DFT results

CHGNet 0.3.0 (machine-learned potential) predicts that SrPbTe2 in R-3m has an atomic volume of 36.8 Å³ per atom.